HfOs₄Pt in F4̄3m by LDA → calculated band-gap energy 0.00 eV
V₃Ag in Cmmm, using the V₃Zn cell parameters by r²SCAN → calculated band-gap energy 0.00 eV
GeO2 in P21/c, on the lattice of TiO2 by QSGW → calculated band-gap energy 4.29 eV; vs experiment: unstrained GeO2 (rutile, P42/mnm): band gap 4.68 eV
NbCu3 in I4/mmm by MS-B86bl → calculated band-gap energy 0.00 eV